Task: estimate the DFT-PBEsol result for PbGe3Si6 (Imm2, no. 44).
Answer: formation energy from the elements 0.12 eV/atom

Q: What does DFT (r2SCAN) give for In5GaAs3PSb2 (P1, no. 1) (-2.4% biaxial strain in the (010) plane)?
A: The length of lattice vector a is 6.003 Å, the lattice parameter b is 6.301 Å, the length of lattice vector c is 9.476 Å, the crystallographic density D_x is 5.581 g/cm³, the mean nearest-neighbour distance is 2.565 Å and the minimum distance from Ga to its nearest neighbors is 2.405 Å.

Q: What does DFT (r2SCAN) give for K3F2Br (Immm, no. 71) (+4.5% uniaxial strain along [100], other dimensions held)?
A: The ε(0) is 6.0.

Q: What does DFT-PBEsol give for CoMn3B2 (Fmm2, no. 42)?
A: The longitudinal wave velocity of the polycrystalline aggregate is 7.968 km s⁻¹, the polycrystalline shear wave velocity is 4.265 km s⁻¹ and the elastic-constant Debye temperature T_D is 694.5 K.

Task: estimate the WC result for LuAg2Al (Fm-3m, no. 225).
Answer: theoretical bandgap 0.00 eV

Q: What does WC give for Pb3CdSTe3 (R3m, no. 160) (remark: doubtful: it includes the strain energy of another functional's geometry)?
A: The formation energy from the elements is -0.38 eV/atom.

Q: What does DFT-PBEsol give for ordered Si2.5Ge1.5C (R3m, no. 160) (at 8 GPa)?
A: The theoretical bandgap is 0.00 eV.

Task: estimate the WC result for ScPdPtSn (F-43m).
Answer: average DOS within approximately ±0.2 eV of the Fermi level 0.486 states/eV per atom and mean Fermi velocity ⟨v_F⟩ 5.513 10⁵ m/s

Task: estimate the PET-MAD-S 1.6 (machine-learned potential) result for AgCu2Al2 (P3m1, no. 156) (remark: without LO-TO splitting).
Answer: highest phonon wavenumber at q = 0 (without LO–TO splitting) 343 cm-1

Q: What does DFT-PBEsol give for Hf2MoPt (Fm-3m, no. 225)?
A: The second-order elastic constant C44 is 84.85 GPa, the Poisson's ratio (Voigt–Reuss–Hill average) is 0.301, the longitudinal wave velocity of the polycrystalline aggregate is 4.520 km s⁻¹, the polycrystalline shear wave velocity is 2.412 km s⁻¹ and the elastic-constant Debye temperature T_D is 309.7 K.

Q: What does TPSSh give for KLa2FeO6 (R-3, no. 148)?
A: The largest local spin magnetic moment μ_spin is 2.542 μB.

Q: What does hybrid DFT (HSE06) give for ordered Cd0.75Zn0.25Se (R3m, no. 160) (at 3 GPa)?
A: The theoretical bandgap is 1.67 eV.

Task: estimate the DFT (r2SCAN) result for Ta3ZrW2C3 (P3m1, no. 156).
Answer: crystallographic density D_x 13.89 g/cm³, mean nearest-neighbour distance 2.179 Å, length of lattice vector a 3.124 Å, length of lattice vector c 14.67 Å and average distance from the Zr site to its 3 nearest neighbors 2.294 Å

Task: estimate the DFT (r2SCAN) result for barium oxide (BaO) (P63mc, no. 186).
Answer: length of lattice vector a 4.469 Å, length of lattice vector c 11.29 Å, crystallographic density D_x 5.218 g/cm³ and mean nearest-neighbour distance 2.562 Å
Measurements on BaO (Fm-3m) find a density of 5.992 g/cm³.

Task: estimate the hybrid DFT (HSE06) result for Nb2Fe (P-3m1, no. 164) (at 2.5 GPa).
Answer: theoretical bandgap 0.00 eV

Task: estimate the DFT (r2SCAN) result for zinc-blende beryllium selenide (F-43m, no. 216) (+3.38% shear strain between [001] and [110]).
Answer: strain energy 4.312 meV/atom and shearing stress (τ) 2.369 GPa